First-principles data

PtCdSi (space group P4/nmm, tetragonal), neutral Pt vacancy, platinum chemical potential at its upper limit / DFT (r2SCAN) / formation energy 2.85 eV
Hf9Mo4S (space group P63/mmc, hexagonal), neutral S vacancy, sulfur chemical potential at its upper limit / DFT (r2SCAN) / formation energy 3.71 eV
Li2Zn2Mo3O12 (space group P-1, triclinic), neutral Zn vacancy, zinc chemical potential at its upper limit / r2SCAN+U / formation energy 6.53 eV
PbTiTeO6 (space group P-31c, trigonal), neutral O vacancy, oxygen chemical potential at its upper limit / DFT (r2SCAN) / formation energy 2.58 eV
Cu3InTe4 (space group I-42m, tetragonal), neutral Cu vacancy, copper chemical potential at its upper limit / r2SCAN+rVV10 / formation energy 0.87 eV
Sc5Sb2 (space group Cmcm, orthorhombic), neutral Sc vacancy, scandium chemical potential at its upper limit / r2SCAN+rVV10 / formation energy 0.88 eV
NaPd3S4 (space group Pm-3n), neutral S vacancy, S-rich / DFT (r2SCAN) / formation energy 1.28 eV
ScGaO3 (space group C2/m, monoclinic), neutral O vacancy, oxygen chemical potential at its upper limit / hybrid DFT (HSE06) / formation energy 4.67 eV